Calculated properties

compound, symmetry, case, method, remark, result
S diffusion along the coincidence interface of Cu(111) with Al-terminated α-Al2O3(0001), -, "matched at 13:4 surface cells, rotated by 13.9°, Al2O3 strained by -4.2% and -4.2%", RPBE, "the same calculation in r2SCAN missed its lab check; an idealized interface; metastable, as the host can rebuild around the defect; the cell's two interfaces act on each other across the thin layer", E_m^[-101] (S interstitial/interstitialcy) 0.67 eV; E_m^[1-21] (S interstitial/interstitialcy) 0.67 eV
MgO, Fm-3m, "Zn on Mg's site, charge +1, spin 1/2, about D2h symmetry, nucleus: Zn with 6 O at 2.02 to 2.13 Å, part of the defect, 2.02 Å from the atom with the most spin", HSE06, the isotropic part lacks core polarization, smallest-magnitude principal value of the ⁶⁷Zn hyperfine tensor -50.7 MHz; intermediate-magnitude principal value of the ⁶⁷Zn hyperfine tensor -80.4 MHz; ⁶⁷Zn A-tensor principal value (largest by magnitude) -109 MHz
4-atom Zn cluster on clean beta-phase Si3N4(0001), -, "lowest form found, unreacted with the surface", r2SCAN+rVV10, "this method missed its lab check; the intact adatom is only metastable; the surface is metastable, as it has a lower form", energy released per atom when isolated adatoms aggregate into the cluster (positive if exothermic) 0.16 eV; E_(N−1) + E_1 − E_N (adsorbed clusters and isolated adatom) -0.67 eV
dissociation of adsorbed Mo(cyclo[CCHCHCHCH])(CO)2(NO) into Mo(CO)2(NO)* and cyclo[CCHCHCHCH]* on Mo(321), -, -, harmonic transition-state theory on optB88-vdW//rev-vdW-DF2, "the same calculation in rev-vdW-DF2 missed its lab check on barriers; an adsorbate's ring lies on the surface, and has nearly left its metal", lg(k_fwd/s⁻¹) at 200 °C 0.1; lg(k_fwd/s⁻¹) at 300 °C 2.4; lg(k_fwd/s⁻¹) at 400 °C 4.0
amorphous In-Ga-Zn oxide (In:Ga:Zn = 3:2:1), -, "In atom (bonded to 5 O; 3.42 Å from the defect) at interstitial H (charge -1; as a hydroxyl; nearest metals Ga at 2.6 Å, In at 2.7 Å, In at 2.8 Å, In at 3.0 Å and In at 3.4 Å)", LAK on r2SCAN geometries, "such values missed their lab check, which had only other elements; a learned potential made the glass; it may ionize in a larger cell; metals trap two of the electrons, and in HSE06 such forms are almost never as stable as charge +1", QCC C_Q for In-115 284 MHz
a-In–Ga–Zn–O with cation ratio In:Ga:Zn = 1:4:1, -, "In atom (bonded to 5 O; 2.73 Å from the defect) at interstitial H (charge -1; as a hydroxyl; nearest metals Zn at 2.7 Å, In at 2.7 Å, In at 3.1 Å, Zn at 3.2 Å and Ga at 3.3 Å)", HSE06 on r2SCAN geometries, "such values missed their lab check, which had only other elements; a learned potential made the glass; metals trap two of the electrons, and in HSE06 such forms are almost never as stable as charge +1", QCC C_Q for In-115 -129 MHz
homogeneous gas reaction in which W(CH3)3F3 and Al(CH3)3 swap ligands to yield W(CH3)4F2 and Al(CH3)2F, -, -, transition-state theory with Eckart tunneling on ωB97M-V//ωB97X-D3(BJ), "not checked against measurements; overstated, as the saddle lies below the reactants", decadic logarithm of the fraction of reactive collisions in the infinite-pressure limit at 100 °C -0.8; decadic logarithm of the fraction of reactive collisions in the infinite-pressure limit at 200 °C -2.0; decadic logarithm of the fraction of reactive collisions in the infinite-pressure limit at 300 °C -2.8; decadic logarithm of the fraction of reactive collisions in the infinite-pressure limit at 400 °C -3.4
gaseous GeCl3PH2, -, -, ωB97X-D3(BJ), -, permanent electric dipole moment (μ) 2.30 D
"HfS2:N (space group P-3m1) with N substituting 2.08% of S, [N_S] = 6.2×10²⁰ cm⁻³", -, "bulk layered crystal, periodic array of neutral dopants, at the undoped r2SCAN+rVV10 lattice, no spin-orbit coupling", TASK on r2SCAN+rVV10 geometries, not checked against measurements, "host-core-aligned shift of the valence band maximum (VBM) with doping 0.011 eV; unfolded weight at the valence band edge E_v 96 %; percentage contribution of nitrogen to the valence band maximum (VBM) 0.3 %; ΔE_CBM (doped minus undoped, host cores aligned) 0.105 eV; Bloch spectral weight of the CB edge 95 %; N-projected weight of the conduction-band edge 0.3 %"
bare TiN(100), -, "O atom (in C4H10O3P; bonded to P, and to Ti of the surface; one of 2 alike) of reacted BuPO3H2 (split into C4H10O3P (on Ti) and H (on Ti)), coverage 0.56 per nm²", r2SCAN ΔSCF on r2SCAN+rVV10 geometries, not checked against measurements; other products may be lower, "core-level O 1s binding-energy shift (relative to O bonded to P in gaseous BuPO3H2, after adding the adsorbate-free surface's work function) -2.47 eV; initial-state part of the O 1s shift (relative to O bonded to P in gaseous BuPO3H2, after adding the adsorbate-free surface's work function) -0.04 eV; final-state (screening) part of the O 1s shift (relative to O bonded to P in gaseous BuPO3H2, after adding the adsorbate-free surface's work function) -2.43 eV"
coherent epitaxial Si0.5Ge0.5 film on Si(001), -, Si atom (bonded to 4 Si at 2.34 to 2.35 Å; 2.6 Å from the defect's centre; 7.5 Å into the Si from the interface) at interstitial H (charge -1; 7.3 Å into the Si from the interface) in a stack, PBEsol ΔSCF on HSE06 geometries, atoms' shifts narrowly missed their lab check; one small model of the interface; the frozen core made Si's shifts 12% too large in test molecules; includes this model's interface dipole, "Si 2p XPS peak shift towards higher binding energy from the mean peak position inside defect-free Si0.5Ge0.5 -0.42 eV; initial-state term of the Si 2p XPS chemical shift, measured from the mean peak position within the Si0.5Ge0.5 layer of the defect-free model -0.45 eV; Si 2p CLS, final-state term (zero at the mean line inside defect-free Si0.5Ge0.5) 0.03 eV"
"monoclinic ZrO2, space group P21/c, doped with praseodymium (12.5% of cation sites) and containing 3.12% compensating oxygen vacancies", -, "stress-free, one quasi-random Zr28Pr4O62 cell", LDA, not checked against measurements, minimum pseudocubic lattice parameter 5.154 Å; middle pseudocubic lattice parameter 5.219 Å; longest pseudocubic lattice parameter 5.286 Å
Si-rich a-SiN:H with 13 at.% H (Si52N56H16 model), -, "one H2 molecule, at one cell's bottleneck, in a ring of 7 Si and 5 N atoms, centred 1.3 Å from the nearest atom of the undisturbed glass, closest contact H to H 1.54 Å", r2SCAN on r2SCAN+rVV10 geometries, not checked against measurements; the glass is a bond-switching model, "activation energy of permeability (peak of the lowest-barrier path across the glass, gas-phase reference) 2.68 eV; percolation barrier for diffusion through the glass, measured from the deepest site 2.71 eV"
Ga-on-As substitution close to the HfO2/GaAs(110) heterointerface, -, "1.1 Å into the GaAs from interface 1, the upper (110) face of GaAs against HfO2, at a site bonded to 3 Ga + 1 Hf", HSE06, one site in one model; not converged with the cell's size; this method missed its lab check, "defect level above the GaAs VBM for a change of charge from -1 to -2 with atoms frozen in the initial-state geometry 1.61 eV; lattice relaxation energy following the vertical -1 → -2 transition 0.57 eV; defect level above the GaAs VBM for a change of charge from -2 to -1 with atoms frozen in the initial-state geometry 0.38 eV; lattice relaxation energy following the vertical -2 → -1 transition 0.66 eV; total mass-weighted displacement, -1/-2 5.9 amu^½ Å"
NiCl2(10-14) with a single NiCl2 unit added, -, "reaction NiI* + Cl* + HI(g) → NiI2* + HCl(g) at the added Ni atom (originally bonded to 4 Cl), 1.44 nm² cell", ωB97M-V//r2SCAN+rVV10, not checked against measurements; a lower magnetic state may exist, energy of reaction for ligand uptake -0.06 eV
a-In–Ga–Zn–O with cation ratio In:Ga:Zn = 2:1:3, -, "Zn atom (bonded to 4 O; 3.38 Å from the defect) at interstitial H (charge -1; as a hydroxyl; nearest metals Ga at 2.3 Å, Zn at 2.6 Å, Ga at 2.6 Å, In at 2.8 Å and In at 2.8 Å)", HSE06 on r2SCAN geometries, "such values missed their lab check; a learned potential made the glass; metals trap two of the electrons, and in HSE06 such forms are almost never as stable as charge +1; includes a lasting rearrangement of the glass", QCC C_Q for Zn-67 20.4 MHz
the aqueous cleavage of the Si-O bond of Si(OSiH3)2F-OSiH3 (a cluster model of SiO2) by H3PO4 with H3O⁺, -, "3 further explicit waters, etchant at 1 mol/L, its parts already together, associative path", ωB97M-V/C-PCM//B3LYP-D4, this method missed its lab check, Δ‡G at 25 °C (greatest increase from the reactants or any preceding local minimum) 80.3 kJ/mol; log10 of the reaction rate per bond in 1/s from the Eyring equation at 25 °C with the preassociated etchant complex at 1 M -1.3
C (carbon), "Fd-3m, #227", "Mg–Ge defect pair (Mg_C–Ge_C), net spin 1 μB at charge +1 and 0 μB at charge 0", DD-r2SCAN, it has rearranged away from the named sites; such values missed their lab check, "vertical PL energy, conduction band electron captured by the defect at q = +1 4.74 eV; vertical optical ionization energy, electron to the conduction band, initial charge state 0 5.11 eV; vertical emission energy for recombination of a valence band hole with the defect in charge state 0 0.48 eV; E_abs for hole photoemission to the valence band from q = +1 (vertical) 0.85 eV"
(2×1) dimer reconstruction of silicon (100) bearing one chemisorbed hydrogen atom on each dimer atom, -, "reaction Si-H* + Zr(NEtMe)4 → Si-Zr(NEtMe)3* + HNEtMe (ligand exchange on a hydrogen-ended surface), 1.18 nm² cell", rev-vdW-DF2//r2SCAN+rVV10, not checked against measurements; crowded by its periodic images; the saddle covers only part of the step, "E_act (adsorbed reactants → TS) 0.46 eV; transition-state energy relative to the separated reactants -0.37 eV; E_a,rev (from adsorbed products) 0.24 eV"
amorphous Ga-Zn-O with Ga:Zn = 5:1, -, "O atom (bonded to 2 Ga and 2 Zn; 2.92 Å from the defect) at interstitial H (charge +1; as a hydroxyl; nearest metals Ga at 2.4 Å, Zn at 2.6 Å, Ga at 2.6 Å, Zn at 3.1 Å and Ga at 3.1 Å)", HSE06 on r2SCAN geometries, such values missed their lab check; a learned potential made the glass; includes a lasting rearrangement of the glass, oxygen-17 quadrupolar coupling C_Q 3.37 MHz
fivefold-coordinated site on GaF3(01-12), -, "reaction Ga* + 3 F* + 3 Hacnac(g) → Ga vacancy + Ga(acnac)3(g) + 3 HF(g) (acnac = 4-iminopent-2-en-2-olate) at a top Ga atom (originally bonded to 5 F), 2.01 nm² cell", RPBE//r2SCAN+rVV10, r2SCAN+rVV10 missed its lab check on which materials etch, ΔE_rxn per atom removed (overall reaction) 2.61 eV
amorphous In-Zn-O with In:Zn = 1:3, -, "Zn atom (bonded to 3 O; to 4 O without the defect; 1.82 Å from the defect) at an O vacancy with one H 2.4 Å away (charge -1; as H on metal; the missing O was bonded to 1 In and 3 Zn; the metals nearest to the vacant site are In at 1.7 Å, Zn at 1.8 Å, Zn at 2.0 Å, Zn at 2.3 Å and In at 3.3 Å)", r2SCAN, "not checked against measurements; a learned potential made the glass; it may ionize in a larger cell; metals trap two of the electrons, and in HSE06 such forms are almost never as stable as charge +1; without the cell's charged background, about 0.2 eV higher per unit of positive charge; with the core hole its sign may differ", "Zn 1s binding energy shift without final-state effects, relative to the Zn average in the defect-free film 0.46 eV; initial-state Zn 1s core-level binding energy shift relative to the same atom in the defect-free structure 0.62 eV"
HfSiO4, I41/amd, "P on Si's site next to Y on Hf's site, charge +1, spin 1/2, about Cs symmetry, nucleus: O with 1 Si at 1.60 Å and 2 Hf at 2.13 to 2.29 Å, 2.67 Å from the atom with the most spin, mean of 2 alike", r2SCAN on HSE06 geometries, -, local spin population from Voronoi analysis 0.058 electrons
"the fourth transition state in the aqueous cleavage of the Si-Si bond of SiH2-Si on an edge of a ten-atom cage cut from silicon and capped with H, as on a (100) face (a cluster model of silicon) by NH2O⁻", -, "3 further explicit waters, etchant at 1 mol/L, associative path; at this point: H transfer", B3LYP-D4/C-PCM, -, d(Si–Si) for the bond to the leaving group 4.316 Å; imaginary-mode frequency ν_i (magnitude) 993 1/cm